First-principles data

SevenNet-0 (machine-learned potential) predicts that nitrogen replacing oxygen (site 2 of 3) in Y₄S₃O₄ (Amm2) (1 out of 12) has a ΔE_sub of 4.89 eV.
LDA predicts that germanium replacing gallium (site 2 of 3) in InGa₃Sb₄ (Pm) (1 out of 12) (remark: doubtful: it includes the strain energy of another functional's geometry) has a ΔE_sub of 0.95 eV.
r2SCAN+D3(BJ) predicts that sodium replacing gallium (site 1 of 2) in gallium selenide (P6̄m2) (1 out of 16) has a ΔE_sub of 0.83 eV.
r2SCAN+SOC gives selenium replacing carbon (4-fold site) in Al₈C₃N₄ (R3̄m) (1 out of 12) a ΔE_sub of 1.36 eV.